We ran r2SCAN shifted to the HSE06 gap on Y4TiSi2O9F6 in Cmcm and found that its static index of refraction (electronic only) is 1.73, its clamped-ion dielectric permittivity ε(∞) is 2.99, its refractive index at 589 nm is 1.75, its double refraction at long wavelengths is 0.019, its optical birefringence at 589 nm is 0.022 and its νd is 45. We ran r2SCAN+rVV10 shifted to the HSE06 gap on Rb2KGdI6 (rubidium potassium gadolinium iodide) in C2 and found that its static index of refraction (electronic only) is 1.73, its clamped-ion dielectric permittivity ε(∞) is 3.01, its refractive index at 589 nm is 1.77, its double refraction at long wavelengths is 0.006, its optical birefringence at 589 nm is 0.006 and its νd is 29. When potassium pentachlorooxomolybdate(V) in Pnma is calculated with r2SCAN+U+rVV10 shifted to the HSE06 gap, the static index of refraction (electronic only) is 1.89, the clamped-ion dielectric permittivity ε(∞) is 3.57, the refractive index at 589 nm is 1.96, the double refraction at long wavelengths is 0.011, the optical birefringence at 589 nm is 0.011 and the νd is 14. When Tl2U3O8(IO3)4 in P-1 is calculated with r2SCAN shifted to the HSE06 gap with spin–orbit coupling, the static index of refraction (electronic only) is 1.99, the clamped-ion dielectric permittivity ε(∞) is 3.95, the refractive index at 589 nm is 2.04, the double refraction at long wavelengths is 0.152, the optical birefringence at 589 nm is 0.154 and the νd is 23. We ran r2SCAN+rVV10 shifted to the HSE06 gap on lead monosulfide in Cmcm and found that its static index of refraction (electronic only) is 3.45, its clamped-ion dielectric permittivity ε(∞) is 11.9, its refractive index at 589 nm is 4.35, its double refraction at long wavelengths is 0.457, its optical birefringence at 589 nm is 0.910 and its energy at which direct absorption first reaches 1 per micrometre is 1.73 eV. When PbS (NaCl type, Fm-3m) is measured, the electronic permittivity is 18.5. When PbS (galena, Fm-3m) is measured, the refractive index is 4.3 (at 589 nm). We ran r2SCAN shifted to the HSE06 gap on strontium tetrafluoroberyllate in P2_1/c and found that its static index of refraction (electronic only) is 1.43, its clamped-ion dielectric permittivity ε(∞) is 2.05, its refractive index at 589 nm is 1.44, its double refraction at long wavelengths is 0.008, its optical birefringence at 589 nm is 0.008 and its νd is 130. We ran r2SCAN+rVV10 shifted to the HSE06 gap on C16H6Cu2N16 in P2_1/c and found that its static index of refraction (electronic only) is 1.86, its clamped-ion dielectric permittivity ε(∞) is 3.47, its refractive index at 589 nm is 1.94, its double refraction at long wavelengths is 0.216, its optical birefringence at 589 nm is 0.263 and its νd is 12. We ran r2SCAN shifted to the HSE06 gap on CmIO5 in C2/c and found that its static index of refraction (electronic only) is 2.02, its clamped-ion dielectric permittivity ε(∞) is 4.10, its refractive index at 589 nm is 2.10, its double refraction at long wavelengths is 0.114, its optical birefringence at 589 nm is 0.158 and its νd is 15.